W3Mo4 (R3m), chromium substitutional on tungsten (Cr_W) (next to 4 Mo and 4 W), substituted fraction x = 1/12
functional: TPSS
remark: doubtful: it includes the strain energy of another functional's geometry
substitution energy: 0.38 eV

CuInS2 (P63/mmc), Ge substituting for In, 1 in 8
functional: DFT (PBEsol)
substitution energy: 1.19 eV